First-principles data

Compound, System, Method, Remark, Result
clean Cu(111) surface, "reaction [C8H17O3P]H* + HfCl4 → [C8H17O3P]HfCl3* + HCl at a full inhibitor layer of octylphosphonic acid (bound by OctPO3H2 → PC8H18O3* + ½ H2; 5.4 per nm²), less one molecule per cell,, surface cell area 1.48 nm²", r²SCAN+rVV10, not checked against measurements; the reference layer relaxed to a lower form; the top may be a constrained point on the way into the layer, transition-state energy relative to the separated reactants 0.70 eV
clean W(110) surface, "reaction Hf(OiPr)4 → C12H27HfO4* + H* (by C-H scission; Hf(OiPr)4 = tetraisopropoxohafnium) at a full inhibitor layer of butanethiol (bound by BuSH → C4H9S* + ½ H2; 6.1 per nm²), surface cell area 1.48 nm²", optB88-vdW//r²SCAN+rVV10, "not checked against measurements; from a constrained structure, not a true saddle; the inhibitors move aside, over an unknown barrier", "transition-state energy relative to the separated reactants 3.87 eV; activation energy from the adsorbed state 4.88 eV; transition-state energy difference between the inhibited and uninhibited surfaces (inhibited − uninhibited, each at its best site) 6.74 eV"
amorphous HfO2 with 6.7 OH per 100 Å² of surface, "reaction O-H* + HfCl4 → O-HfCl3* + HCl at a full inhibitor layer of 1,2,4-triazole (bound by triazole + OH* → C2H2N3* + H2O; 4.2 per nm²), surface cell area 1.19 nm²", HSE06-D3(BJ)//r²SCAN+rVV10, "not checked against measurements; from a constrained structure, not a true saddle; one patch of a glass that a learned potential made", "transition-state energy relative to the separated reactants 1.29 eV; activation energy from the adsorbed state 2.81 eV; transition-state energy difference between the inhibited and uninhibited surfaces (inhibited − uninhibited, each at its best site) 3.06 eV"
"methylated amorphous SiO2 (a model of SiOCH), with 2.8 Si-CH3 and 1.4 OH per nm²", "reaction O-H* + NiCp2 → O-Ni(C5H5)* + CpH (NiCp2 = bis(cyclopentadienyl)nickel) at a full inhibitor layer of (dimethylamino)trimethylsilane (bound by SiMe3(NMe2) + H* → SiC3H9* + C2H7N; 0.7 per nm²), 1.45 nm² cell", rev-vdW-DF2//r²SCAN+rVV10, not checked against measurements; one patch of a glass that a learned potential made; the slab may have a lower form, "transition-state energy relative to the separated reactants 0.77 eV; activation energy from the adsorbed state 1.31 eV; transition-state energy difference between the inhibited and uninhibited surfaces (inhibited − uninhibited, each at its best site) 0.44 eV; E(adsorbed products) − E(separated reactants) 0.06 eV; reaction energy between isolated reactants and isolated products 0.92 eV"
bare TiN(100), "reaction [C5H7O2]* + Mo(cht)(CO)3 → [C5H7O2]Mo(cht)(CO)2* + CO (Mo(cht)(CO)3 = tricarbonyl(cycloheptatriene)molybdenum) at a full inhibitor layer of acetylacetone (enol) (bound by Hacac → C5H7O2* + ½ H2; 3.4 per nm²), less one molecule per cell,, 1.78 nm² cell", optB88-vdW//r²SCAN+rVV10, not checked against measurements; a spectator ligand has slipped on or left its metal, transition-state energy relative to the separated reactants 1.01 eV; activation energy from the adsorbed state 1.69 eV; E(adsorbed products) − E(separated reactants) 0.41 eV; reaction energy between isolated reactants and isolated products 1.22 eV
amorphous Al2O3 with 7.2 OH per nm², "reaction O-H* + MoO2(acac)2 → O-MoO2(acac)* + Hacac (MoO2(acac)2 = bis(acetylacetonato)dioxomolybdenum) at a full inhibitor layer of aniline (bound by aniline + OH* → C6H6N* + H2O; 4.5 per nm²), 1.11 nm² cell", r²SCAN+rVV10, "not checked against measurements; a surface atom is drawn up, over an unknown barrier; from a constrained structure, not a true saddle; one patch of a glass that a learned potential made; the slab has a lower form", transition-state energy relative to the separated reactants 4.25 eV
bare Ru(0001), "reaction NiCp2 → C10H9Ni* + H* (by C-H scission; NiCp2 = bis(cyclopentadienyl)nickel) at a full inhibitor layer of aniline (bound by aniline → C6H6N* + ½ H2; 1.9 per nm²), less one molecule per cell,, 1.57 nm² cell", r²SCAN+rVV10, not checked against measurements; a higher saddle may lie on the way, "transition-state energy relative to the separated reactants -2.93 eV; activation energy from the adsorbed state 0.36 eV; transition-state energy difference between the inhibited and uninhibited surfaces (inhibited − uninhibited, each at its best site) 0.81 eV"
"Mo(110), with half a layer of O in threefold hollows (2×1)", "reaction Ru(tmm)(CO)3 → Ru(tmm)(CO)2* + CO* (Ru(tmm)(CO)3 = tricarbonyl(trimethylenemethane)ruthenium), 1.12 nm² cell", rev-vdW-DF2//r²SCAN+rVV10, r2SCAN+rVV10 missed its lab check on barriers, transition-state energy relative to the separated reactants -0.22 eV